First-principles data

DFT-r2SCAN predicts that Ba2YbSbO6 [Fm-3m] (at 300 K) has a median free path (heat carriers) of 16 nm, a median speed (heat carriers) of 2.8 km/s and a median lifetime (heat carriers) of 7.5 ps.
r2SCAN+rVV10 and r2SCAN predicts that Cs2Ag2ZrTe4 [C222] has a largest longitudinal e of 0.05 C/m², a largest longitudinal d of 1.9 pC/N, a largest shear d of 6.4 pC/N, a size of hydrostatic d of 0.0 pC/N, a largest longitudinal g of 25.7 mV m/N and a largest thickness coupling k2 of 0.1 %.
DFT-r2SCAN predicts that HfFeRuGe [F-43m] has a mean on site force constant (Hf) of 272 N/m, a mean on site force constant (Fe) of 166 N/m, a mean on site force constant (Ru) of 251 N/m and a mean on site force constant (Ge) of 146 N/m.
r2SCAN+rVV10 predicts that PtTe2F [C2/m] (T/K = 600) has a median free path (heat carriers) of 12 nm, a median speed (heat carriers) of 2.0 km/s and a median lifetime (heat carriers) of 5.5 ps.
r2SCAN + spin-orbit coupling gives holes in rock-salt HoAs (remark: The undoped crystal's own electrons and holes change the coefficient by 10 μV/K or more up to 10²⁰ per cm³ at 300 K, up to 10²¹ at 600 K and up to 10²¹ at 900 K, and the second set's often at heavier doping and lower temperature too. Those values, of which some even have their sign reversed, hang on the overlap, and on giving electrons and holes the same relaxation time. r2SCAN can close a real gap. In the DFT code and without spin-orbit coupling, HSE06 gives these bands no gap) a Seebeck coefficient at 300 K (doping 1e+18 per cm³) of -7 μV/K, a Seebeck coefficient at 300 K (doping 1e+19 per cm³) of -7 μV/K, a Seebeck coefficient at 300 K (doping 1e+20 per cm³) of -6 μV/K and a Seebeck coefficient at 300 K (doping 1e+21 per cm³) of 11 μV/K.
r2SCAN + spin-orbit coupling predicts that n-type carriers in Hg(NO3)I [Pnma] has a Seebeck coefficient at 600 K (doping 1e+18 per cm³) of -668 μV/K, a Seebeck coefficient at 600 K (doping 1e+19 per cm³) of -470 μV/K, a Seebeck coefficient at 600 K (doping 1e+20 per cm³) of -275 μV/K and a Seebeck coefficient at 600 K (doping 1e+21 per cm³) of -96 μV/K.
PBEsol+U gives hexagonal NiSe [P63/mmc] (remark: without LO-TO splitting) a highest zone-center phonon of 219 cm⁻¹.
r2SCAN and r2SCAN+rVV10 gives CaAs2S4 [P1] (remark: signs depend on the cell's orientation) an electrons' part of the Pockels coefficient (r11) of 8.30 pm/V, an electrons' part of the Pockels coefficient (r33) of -3.17 pm/V, an electrons' part of the Pockels coefficient (r13) of -1.28 pm/V, an electrons' part of the Pockels coefficient (r31) of -1.05 pm/V, an electrons' part of the Pockels coefficient (r23) of 1.03 pm/V and an electrons' part of the Pockels coefficient (r22) of 2.59 pm/V.
DFT-r2SCAN predicts that BaLaSi4N7 [P63mc] (at 300 K) has a lattice thermal conductivity (a) of 3.2 W/(m K), a lattice thermal conductivity (b) of 3.2 W/(m K) and a lattice thermal conductivity (c) of 4.2 W/(m K).
r2SCAN and r2SCAN+rVV10 predicts that SnHPO4 [P2_1/c] has an electronic permittivity of 3.38, an ionic permittivity of 18.6, a refractive index of 1.84, a birefringence of 0.069, a reflectance below the gap of 0.087 and an electronic polarisability of 9.26 Å³ per formula unit.
r2SCAN + spin-orbit coupling predicts that CaIn2P2 [R-3m] (remark: The undoped crystal's own electrons and holes change the coefficient by 10 μV/K or more up to 10¹⁸ per cm³ at 900 K, and the second set's often at heavier doping and lower temperature too. Those values hang on the gap, and on giving electrons and holes the same relaxation time. r2SCAN usually makes a gap too narrow. HSE06 gives these bands a gap of 1.13 eV) has a undoped carriers of each sign (600 K) of 8.2e+15 per cm³ and a undoped carriers of each sign (900 K) of 2.6e+17 per cm³.
DFT-r2SCAN gives GaAlO2 [R-3m] (at 300 K) (remark: These force constants put the top of the spectrum at 736 cm⁻¹, where frozen waves give 822, so the fit is doubtful) a cubic forces at classical thermal displacements percent of harmonic of 13, a four phonon percent of heat carrying phonons scattering of 15 and a tunnelling percent of conductivity of 0.00.